With r2SCAN, we obtain for Ta5NbN6 in Cm, #8 a shortest Ta–X distance (X in the first shell) of 2.040 Å and a longest center-to-vertex distance in the Ta coordination polyhedron of 2.171 Å.

With PBEsol, we obtain for TaVO5 in Cm a shortest Ta–X distance (X in the first shell) of 1.860 Å and a longest center-to-vertex distance in the Ta coordination polyhedron of 2.123 Å.

Calculations on TiTaGeSi3 in C2, #5 with PBEsol yield a shortest Ta–X distance (X in the first shell) of 2.590 Å and a longest center-to-vertex distance in the Ta coordination polyhedron of 2.837 Å.